Calculated properties

formula & symmetry & system & method & 3rd-order/2nd-order force ratio in percent for thermal displacements with classical statistics & percentage share of four-phonon interactions in the scattering of heat-conducting phonons & percentage contribution of tunneling to thermal conductivity \\
\hline
LaMn3Ga4O12 & Im-3 & at 300 K & r2SCAN+U & 13 & 5 & 6 \\
Dy$_2$O$_3$ & Ia$\bar{3}$, cubic & T = 300 K & r2SCAN meta-GGA & 14 & 2 & 6 \\
Ba$_2$LaO$_6$Ru & R$\bar{3}$, rhombohedral & T = 300 K & r2SCAN meta-GGA & 15 & 24 & 24 \\
IrSb3 & Im-3 & at 300 K & r2SCAN meta-GGA & 13 & 3 & 1 \\
Ca3Sc2Ge3O12 & Ia-3d & at 300 K & r2SCAN meta-GGA & 15 & 5 & 18 \\
yttrium gallium garnet (Ga$_5$O$_{12}$Y$_3$) & - & T = 300 K & r2SCAN meta-GGA & 15 & 3 & 12 \\
CaMoN$_3$ & C2/m, monoclinic & T = 600 K & r2SCAN meta-GGA & 21 & 16 & 14 \\
AgCuF$_6$Ni & P$\bar{3}$1c, trigonal & T = 300 K & r2SCAN+U & 22 & 10 & 14 \\
garnet-type Ca$_3$Ge$_3$O$_{12}$Rh$_2$ & - & T = 300 K & r2SCAN meta-GGA & 15 & 3 & 12 \\
CuF$_6$Rh & R$\bar{3}$, rhombohedral & T = 300 K & r2SCAN meta-GGA & 18 & 6 & 3 \\